Simulation summary

A (010) slab of HfPdSi (Pnma) (7.7 Å film) was studied in revPBE (remark: doubtful: it includes the strain energy of another functional's geometry), where its γ_surf equals 2.12 J/m².
A (111) slab of antifluorite Mg2Sn (3.9 Å film) was studied in PBEsol, where its γ_surf equals 0.57 J/m².
A (010) slab of Ge4S2SeTe (Cm) (7.9 Å film) was studied in PBE (remark: doubtful: it includes the strain energy of another functional's geometry), where its γ_surf equals 0.16 J/m².
Within PBEsol, a (11-20) slab of ordered InP0.5As0.5 (R-3m) (7.8 Å film) is found to have a γ_surf of 0.65 J/m².
A (111) slab of Cs2SnCl6 (Fm-3m) (17.3 Å film) was studied in revPBE (remark: doubtful: it includes the strain energy of another functional's geometry), where its γ_surf equals -0.07 J/m².
A (001) slab of Pd4S (P-421c) (8.3 Å film) was studied in r2SCAN, where its γ_surf equals 1.39 J/m².
Within PBEsol, a (11-20) slab of AuPdSn2 (P-3m1) (8.5 Å film) (remark: doubtful: it includes the strain energy of another functional's geometry) is found to have a γ_surf of 0.98 J/m².
A (001) slab of fcc Ru (15.1 Å film) was studied in PET-OMAD-S (machine-learned potential), where its γ_surf equals 3.24 J/m².
The (010) surface of HfTiSi4 (Amm2) (7.2 Å film) was studied in PET-OMAD-S (machine-learned potential), where its γ_surf equals 2.02 J/m².
Within PBE+U, a (001) slab of ordered Zr0.5Ti0.5O2 (P2/c) (12.7 Å film) is found to have a γ_surf of 1.07 J/m².
Within LDA, the (100) surface of rutile VO2 (P42/mnm) (6.9 Å film) (remark: doubtful: it includes the strain energy of another functional's geometry) is found to have a γ_surf of 1.07 J/m².
A (100) slab of ordered Ta0.5Nb0.5N (Imm2) (8.8 Å film) was studied in PBEsol, where its γ_surf equals 3.34 J/m².
The (001) surface of W2Mo (Fmmm) (20.2 Å film) was studied in PET-OMAD-S (machine-learned potential), where its γ_surf equals 3.46 J/m².
The (100) surface of KAlF4 (I-4m2) (18.3 Å film) was studied in SevenNet-0 (machine-learned potential), where its γ_surf equals 0.20 J/m².
Within PET-OMat-S (machine-learned potential), the (110) surface of B2 AuMg (Pm-3m) (18.4 Å film) is found to have a γ_surf of 0.80 J/m².
A (110) slab of sphalerite-type CdSe (17.2 Å film) was studied in BLYP+D3(BJ), where its γ_surf equals 0.61 J/m².